At the DFT (LDA) level, the B$_2$NAs (010) surface (C2/m, monoclinic) (thickness t = 5.3 Å) (remark: doubtful: it includes the strain energy of another functional's geometry) shows a surface energy γ of 1.17 J m-2.
At the r2SCAN+D4 level, the (100) surface of MgSb2O6 (P42/mnm) (9.4 Å film) shows a conduction band minimum below the vacuum level of 6.26 eV.
At the DFT (LDA) level, the (100) surface of Ga3Al2P2As3 (Imm2) (8.0 Å film) (remark: doubtful: the k-points may have missed a band edge, or a crossing of bands) shows a conduction band minimum below the vacuum level of 4.20 eV.
As measured, bulk Al2O3 (sapphire, R-3c) has a band gap of 9.0 eV (300 K). At the DFT-PBE level, a (0001)-oriented surface of corundum (Al$_2$O$_3$) (thickness t = 8.8 Å) shows a calculated minimum direct energy gap of 4.706 eV.